Simulation summary

## Au3VSe4 [P-43m]
r2SCAN+rVV10 results
formation energy from the elements: -0.22 eV/atom

## Na2NiPd2Se4 [Fmmm]
MACE-MPA-0 (machine-learned potential) results
remark: doubtful: it relaxed to a cell whose proportions differ from the given one's by over 8%
formation energy from the elements: -0.56 eV/atom